DFT results

crystal & space group & method & result & experiment \\
\hline
orthorhombic ZnSnAsP(0 1 1) surface & I212121 & r²SCAN+rVV10 & surface energy 0.87 J/m² & - \\
cubic La2O3 & Ia-3 & DFT (r2SCAN) & density 5.87 g/cm³; cohesive energy 6.96 eV/atom & density = 5.898 g/cm³ (cubic); La2O3 (P-3m1): cohesive energy = 7.0141 eV per atom (0 K) \\
Y3NiAlSe7 & P63 & DFT (r2SCAN) & net moment 0.00 μB per atom & - \\
tetragonal In2GeTe4 & I-4 & HSEsol & net moment 0.00 μB per atom & - \\